Simulation summary

r2SCAN meta-GGA predicts that tetragonal MoBeO<sub>4</sub> (I-4) has an electronic part of the relative permittivity at the r²SCAN level of 2.70. r2SCAN meta-GGA gives Zn2AlSbSe2 (Imm2) an electronic part of the relative permittivity at the r²SCAN level of 7.70. r2SCAN meta-GGA gives Ga2Si2O7 (C2/m) an electronic part of the relative permittivity at the r²SCAN level of 3.22. r2SCAN meta-GGA predicts that triclinic W<sub>2</sub>V<sub>2</sub>O<sub>11</sub> (P-1) has an electronic part of the relative permittivity at the r²SCAN level of 5.74.